At the G₀W₀@r2SCAN (with r2SCAN's spin-orbit coupling added) level, tetragonal zinc beryllium selenide (Zn3BeSe4) (space group I-42m, No. 121) shows a theoretical E_g^dir (G0W0+SOC) of 3.34 eV and a theoretical G0W0+SOC direct–fundamental gap difference of 0.00 eV. At the r²SCAN level, AgPtAl2O4 (space group P2/m) shows a density of 8.15 g/cm^3, an energy relative to competing phases of 52 meV/atom, a crystal binding energy relative to isolated atoms of 5.53 eV per atom and a density of states at the Fermi level of 0.18 per eV per atom. According to r²SCAN, KBiTiVO6 (space group Pma2) has a density of 5.58 g/cm^3, an energy relative to competing phases of 53 meV/atom and a crystal binding energy relative to isolated atoms of 5.42 eV per atom. According to r2SCAN+rVV10, rhombohedral hafnium molybdate (space group R-3, No. 148) has a bulk modulus of 10 GPa. According to HSE06, monoclinic Cd2GaAlSb2Te2 (space group Pm, No. 6) has a theoretical energy gap of 1.40 eV. At the HSE06+D3 level, tetragonal lithium indium chloride (LiInCl2) (space group I4/mcm, No. 140) shows a mean atomic volume of 21.6 A^3/atom. According to r2SCAN, for the best-conducting or the mean polarisation, B2 MgTl (space group Pm-3m, No. 221) has an energy ħω_pl of the lowest plasma resonance (highest-conductivity or mean polarisation) of 2.22 eV. According to r²SCAN, LiAg2SbS4 (space group Pmn21) has a mean atomic volume of 23.5 A^3/atom.